{"formula": "amorphous In2O3", "case": "O atom (of those within 4 Å) whose 1s level changes most at interstitial H (charge -1)", "xc": "HSE06 on r2SCAN geometries", "remark": "such values missed their lab check; a learned potential made the glass; some sites include a lasting rearrangement of the glass; most sites probably have a lower form", "mean abs(C_Q) of ¹⁷O over 16 sites [MHz]": 3.43, "smallest magnitude of C_Q = e²qQ/h for ¹⁷O among 16 sites [MHz]": 1.56, "¹⁷O C_Q magnitude (max of 16 sites) [MHz]": 5.14, "variability (1 SD) in the magnitude of the ¹⁷O QCC (C_Q) across 16 sites [MHz]": 1.20, "size of the quadrupole coupling C_Q of ¹⁷O (mean over the 6 sites where it's bonded to 3 In) [MHz]": 4.72, "size of the quadrupole coupling C_Q of ¹⁷O (mean over the 10 sites where it's bonded to 4 In) [MHz]": 2.65}
{"formula": "amorphous Ga-Zn mixed oxide with a molar Ga-to-Zn ratio of 1:2", "case": "O atom (of those within 4 Å) whose 1s level changes most at an O vacancy (charge 0)", "xc": "r2SCAN", "remark": "such values missed their lab check; a learned potential made the glass; some sites include a lasting rearrangement of the glass", "mean abs(C_Q) of ¹⁷O over 7 sites [MHz]": 3.92, "smallest magnitude of C_Q = e²qQ/h for ¹⁷O among 7 sites [MHz]": 2.65, "¹⁷O C_Q magnitude (max of 7 sites) [MHz]": 5.68, "variability (1 SD) in the magnitude of the ¹⁷O QCC (C_Q) across 7 sites [MHz]": 1.05}
{"formula": "amorphous In-Ga-Zn oxide (In:Ga:Zn = 5:1:6)", "case": "O atom (of those within 4 Å) whose 1s level changes most at an O vacancy (charge 0)", "xc": "r2SCAN", "remark": "such values missed their lab check; a learned potential made the glass; some sites may ionize in a larger cell; some sites include a lasting rearrangement of the glass", "mean abs(C_Q) of ¹⁷O over 15 sites [MHz]": 3.01, "smallest magnitude of C_Q = e²qQ/h for ¹⁷O among 15 sites [MHz]": 1.00, "¹⁷O C_Q magnitude (max of 15 sites) [MHz]": 5.57, "variability (1 SD) in the magnitude of the ¹⁷O QCC (C_Q) across 15 sites [MHz]": 1.28}
{"formula": "Ga2O3 in the amorphous state", "case": "O atom (of those within 4 Å) whose 1s level changes most at an O vacancy (charge 0)", "xc": "r2SCAN", "remark": "such values missed their lab check; a learned potential made the glass; some sites include a lasting rearrangement of the glass", "mean abs(C_Q) of ¹⁷O over 17 sites [MHz]": 5.36, "smallest magnitude of C_Q = e²qQ/h for ¹⁷O among 17 sites [MHz]": 3.36, "¹⁷O C_Q magnitude (max of 17 sites) [MHz]": 7.29, "variability (1 SD) in the magnitude of the ¹⁷O QCC (C_Q) across 17 sites [MHz]": 1.04, "size of the quadrupole coupling C_Q of ¹⁷O (mean over the 12 sites where it's bonded to 3 Ga) [MHz]": 5.85, "size of the quadrupole coupling C_Q of ¹⁷O (mean over the 3 sites where it's bonded to 4 Ga) [MHz]": 3.68}